Calculated properties

| Crystal | Symmetry | Case | Method | Mean atomic volume [Å³ per atom] |
|---|---|---|---|---|
| Pb2WO5 | Pnma | - | DFT-PBE | 15 |
| InVSe4 | Pmn2_1 | - | PBE+D3(BJ) | 22 |
| TaVS5 | I4mm | at 1.5 GPa | DFT-PBE | 30 |
| TiMoRu2 | P4/mmm | - | DFT-r2SCAN | 15 |